- Pb₂ZrSnSe₆ [No. 8]: DFT-PBE (remark: doubtful: it relaxed to a cell whose proportions differ from the given one's by over 8%) electron effective mass 0.58 m_e
- CdHgCl₂Br₂ [No. 11], +1.6% [010] uniaxial strain, lateral dimensions fixed: vdW-DF2 electron effective mass 0.34 m_e
- YAlN₂ [No. 12]: rev-vdW-DF2 electron effective mass 0.32 m_e
- SnSi2O6 [C222], on the lattice of GeSi2O6: DFT-PBE electron effective mass 0.67 m_e
- In3GaP4 [P-43m], -1% biaxial strain in the (001) plane: PW91 electron effective mass 0.07 m_e
- Ba₂TiSnO₆ [No. 25], +1.6% strain applied along the [001] axis: DFT-PBEsol electron effective mass 0.37 m_e
- Zr₂TiGeO₈ [No. 8], biaxial ε∥ = +1%, (100) plane: DFT-PBEsol electron effective mass 1.44 m_e
- Na₂TaNbO₆ [No. 148], -1% strain applied along the [0001] axis: DFT-PBE (remark: doubtful) electron effective mass 0.49 m_e
- Zn₄SSeTe₂ [No. 156]: MS2 electron effective mass 0.14 m_e
- In₂YAlN₄ [No. 156]: DFT-PBE electron effective mass 0.13 m_e
- InBAl2As4 [Pm], -2.4% uniaxial strain along [100]: DFT (LDA) (remark: doubtful) electron effective mass 0.26 m_e
- Hf2ZrSiO8 [R3m]: DFT-PBE electron effective mass 1.32 m_e
- MgCdZnO3 [P3m1]: DFT-PBEsol electron effective mass 0.20 m_e
- KLiTa₂O₆ [No. 146]: mBJ electron effective mass 1.17 m_e
- HfWO₅ [No. 31]: DFT (r2SCAN) electron effective mass 0.77 m_e
- NaCuI₂ [No. 166]: r2SCAN+rVV10 electron effective mass 0.40 m_e
- 2H-AlN: GLLB-SC electron effective mass 0.32 m_e
- InSb₃S₆ [No. 160], +6.75% [112̄0]/[11̄00] shear strain: vdW-DF-C09 electron effective mass 0.25 m_e
- alpha-MoTe₂, pressure: 0.5 GPa: r2SCAN+rVV10 electron effective mass 0.50 m_e
- rhombohedral Al₄C₃ [No. 166], biaxial ε∥ = +0.8%, (0001) plane: PW91 (remark: doubtful) electron effective mass 0.35 m_e
- YAlZrO₅ [No. 38], pressure: 6 GPa: MS2 electron effective mass 0.65 m_e
- cubic SrSnO₃: AM05 electron effective mass 0.20 m_e
- ScAlO₃ [No. 155]: AM05 (remark: doubtful) electron effective mass 3.19 m_e
- Tl₂TeI₆ [No. 225]: vdW-DF electron effective mass 0.26 m_e
- Mo₄S₇Se [No. 156], (0001) biaxial strain, ε∥ = -1.5%, ε⊥ = 0: optB88-vdW electron effective mass 0.58 m_e
- Na₃Cr₃GeO₈ [No. 10], +2% strain applied along the [010] axis: DFT-PBEsol electron effective mass 1.03 m_e
- α-cristobalite SiO₂ [No. 92], +1% strain applied along the [110] axis: DFT-PBEsol electron effective mass 0.54 m_e [expt.: SiO2 (amorphous): electron mass = 0.5 m_e (film, tunnelling effective mass, thermally grown thin oxide, Fowler-Nordheim tunnelling)]
- GaAlO₃ [No. 160]: r2SCAN+D3(BJ) electron effective mass 0.33 m_e
- Mg₃SSe₂ [No. 156]: DFT (r2SCAN) electron effective mass 0.24 m_e
- PbCl2-type BaBr₂: DFT-PBE electron effective mass 0.67 m_e
- rutile TiO2 [P42/mnm], -3% biaxial strain in the (001) plane, other dimensions held: GFN1-xTB (tight binding) electron effective mass 1.01 m_e [expt.: unstrained TiO2 (anatase, I41/amd): electron mass = 1 m_e (approximate)]
- LuSc5Ta2O14 [C2], +3.6% biaxial strain in the (001) plane: DFT-PBEsol electron effective mass 1.47 m_e